{"compound": "B2NP", "space_group": "R3m", "method": "DFT-PBE", "C13 [GPa]": 71.07, "C33 [GPa]": 599.8, "C44 [GPa]": 179.7}
{"compound": "trigonal Ga2TeSe", "space_group": "P-3m1", "method": "PBE+D3(BJ)", "C13 [GPa]": 10.70, "C33 [GPa]": 37.76, "C44 [GPa]": 10.27}